Calculated properties

CH3CH2I adsorbed on the Mo(110) surface precovered with 8.9 × 10^14 Cl atoms/cm², slab area 1.12 × 10⁻¹⁴ cm² per cell
functional: rev-vdW-DF2
longest C–H bond in the adsorbed species: 1.10 Å
intra-adsorbate C–C bond length: 1.51 Å
C–I bond length in the adsorbate: 2.18 Å